First-principles data

formula	space group	theory	remark	result
Be<sub>2</sub>PN<sub>3</sub>	Cmc2<sub>1</sub>, No. 36	DFT-r2SCAN	signs depend on the cell's orientation	electro-optic coefficient r<sub>13</sub> 0.19 pm/V; electro-optic coefficient r<sub>51</sub> 0.18 pm/V; electro-optic coefficient r<sub>42</sub> 0.13 pm/V; electro-optic coefficient r<sub>23</sub> 0.13 pm/V
kappa-Al<sub>2</sub>O<sub>3</sub>	-	DFT-r2SCAN	signs depend on the cell's orientation	electro-optic coefficient r<sub>13</sub> -0.09 pm/V; electro-optic coefficient r<sub>51</sub> 0.05 pm/V; electro-optic coefficient r<sub>42</sub> 0.02 pm/V